DFT results

C5H9NO5Rh [P-1] by r²SCAN+rVV10 => principal EFG component V_zz at the N site -7.23 ×10²¹ V/m², electric field gradient asymmetry η at the nitrogen nucleus 0.08, N quadrupolar coupling constant C_Q (absolute value) 3.58 MHz, frequency of the uppermost N NQR line 2.76 MHz, principal EFG component V_zz at the Rh site -7.86 ×10²¹ V/m², electric field gradient asymmetry η at the rhodium nucleus 0.04
Au2ZrGe [P4/mmm] by r2SCAN => nearest-neighbour Au–Au distance 2.78 Å, shortest Zr–Ge bond length 2.78 Å
ZnGa8Al2 [C2/m] by r2SCAN => resistivity–mean free path product along the worst axis 11.1 ×10⁻¹⁶ Ω m²
AcAgS2 [P-42_1m] by r²SCAN+rVV10 shifted to the HSE06 gap => ordinary refractive index at 589 nm 2.61, refractive index n in the crystallographic c direction at λ = 589 nm 2.47
C6H10Cl2Cu2N2O2 [C2/c] by r2SCAN => r2SCAN band gap without spin-orbit coupling 3.07 eV
Sb4As3Se [Pm] by r²SCAN+rVV10 => D_calc 6.39 g/cm³
CaHBr [Cmcm] by r²SCAN + spin-orbit coupling => spin splitting ΔE_VB 0.00 meV, α (VB spin splitting) 0.00 eV Å, conduction-band spin splitting 0.00 meV, SOC-induced spin-splitting parameter α (conduction band) 0.00 eV Å
V4CoIr3 [I4/mmm] by r2SCAN => cell volume per atom 13.3 Å3/atom
LaZr4S8 [R-3m] by r2SCAN (remark: metallic, and in good metals electrons carry most of the heat) => bulk/shear modulus ratio 1.56, speed of sound (longitudinal) 5.14 km/s, S-wave velocity V_S 3.02 km/s, v_m 3.35 km/s, Debye temperature (Θ_D) 344 K, minimum lattice thermal conductivity κ_min 0.74 W/m-K
MgPtCuAu [Pmmm] by r2SCAN => incompressibility 152 GPa
Pt12Si5 [I4/m] by r2SCAN => Pt 5d PDOS at E_F (states/eV/Pt atom) 0.32, Si 3p PDOS at E_F (states/eV/Si atom) 0.23
TiTaN [P4/mmm] by r2SCAN => λ at the reflectance dip 510 nm, minimum reflectance of the dip 48 %
Mg3Ru2IrSn3 [P-62m] by r2SCAN => average QTAIM atomic volume of Mg 5.5 Å³, average QTAIM atomic volume of Ru 22.9 Å³, average QTAIM atomic volume of Ir 29.0 Å³, average QTAIM atomic volume of Sn 22.0 Å³
(H3O)Na3(UO2)2(SeO3)4·H2O [P-1] by r²SCAN+rVV10 => elastic modulus c24 1.5 GPa, elastic modulus c25 -1.3 GPa, elastic modulus c26 -2.0 GPa, elastic modulus c34 5.8 GPa, elastic modulus c35 2.7 GPa, elastic modulus c36 -3.7 GPa
La2RuIn8 [P4/mmm] by r2SCAN => interband contribution to ε_2 at 3 eV 11, interband contribution to ε_2 at 5 eV 8.3
CsLiGaI3 [P21/m] by r²SCAN+rVV10 => distance to the convex hull 96 meV per atom, atomization energy per atom 2.75 eV atom⁻¹, D_calc 3.98 g/cm³, E_form (SOC) -1.106 eV atom⁻¹
GdZn2 [Imma] by r2SCAN => formation energy -0.41 eV atom⁻¹
KLiBaCl4 [P2_1/m] by r²SCAN+rVV10 => distance to the convex hull 40 meV per atom, atomization energy per atom 3.95 eV atom⁻¹, D_calc 2.92 g/cm³
TaPt2 [I4/mmm] by r2SCAN => incompressibility 271 GPa
Fr2RbGaF6 [Fm-3m] by r2SCAN => electron density-of-states effective mass 0.40 m_0, CB effective density of states at 300 K 6.3e+18 per cm³, energy of the next conduction band above the lowest one 1.97 eV, hole eff. mass 45 m_0, energy separation between the two highest valence bands 0.00 eV
Nb2PtTe6 [C2/m] by r²SCAN+rVV10 => Pt 5d orbital occupancy per atom 9.0, band center ε_5d − E_F of occupied Pt states -3.25 eV, Nb 4d orbital occupancy per atom 4.3, band center ε_4d − E_F of occupied Nb states -2.58 eV, Te 5s orbital occupancy per atom 1.8, band center ε_5s − E_F of occupied Te states -11.44 eV
H9Si3N [P-1] by r²SCAN+rVV10 => energy separation between the two highest valence bands 0.27 eV
Cs4CdGe2O7 [P-1] by r2SCAN => electron density-of-states effective mass 0.48 m_0, CB effective density of states at 300 K 8.2e+18 per cm³, energy of the next conduction band above the lowest one 1.62 eV, hole eff. mass 8.7 m_0, m_h* (DOS) 11 m_0, N_V (300 K) 8.6e+20 per cm³
MgMn2Ga2 [P4/mbm] by r2SCAN => average QTAIM atomic volume of Mg 6.7 Å³, average QTAIM atomic volume of Mn 16.0 Å³, average QTAIM atomic volume of Ga 19.5 Å³